Calculated properties

Within DFT-PBE, Zr3Sn [Fm-3m] (+4.5% strain along [111], no Poisson relaxation) is found to have a calculated bandgap energy of 0.00 eV. Experimentally, unstrained Zr3Sn (A15, Pm-3n) has a band gap of 0 eV (a metal, no gap).
MoSn2S2Se4 [P-3m1] (at 4.5 GPa) was studied in rSCAN, where its calculated bandgap energy equals 0.00 eV.
4H-silicon carbide (external pressure of 6 GPa) was studied in TPSS, where its calculated bandgap energy equals 2.37 eV. Experimentally, SiC (4H, P63mc) at ambient pressure has a band gap of 3.2 eV (indirect).
Within DFT-PBE, half-Heusler TiPtGe [F-43m] (+1% biaxial strain in the (111) plane) is found to have a calculated bandgap energy of 0.82 eV.